Compound	Space group	Case	Theory	Remark	Result
In3GaO6	R3	neutral In-site vacancy (V_In) (site 2 of 3), 40-atom supercell	PBE+D3	-	net spin moment of the cell 3 μB; largest spin moment on one atom 0.518 μB
SmSI-type hafnium nitride chloride	-	N-site C (C_N), ε_biaxial = +1.6%, strain plane (0001) in the ordered-cell basis, doping level 1/8	PBE+D3(BJ)	-	net spin moment of the cell 1 μB; largest spin moment on one atom 0.364 μB
monoclinic hafnium dioxide	P2_1/c	O-site N (N_O) (3-fold site), N doping level: 12.5%	mBJ	-	net spin moment of the cell 1 μB; largest spin moment on one atom 0.562 μB
CsNbWO6	Imma	neutral O-site vacancy (V_O) (next to 2 Nb), 36-atom supercell	vdW-DF-cx	doubtful	net spin moment of the cell 1.985 μB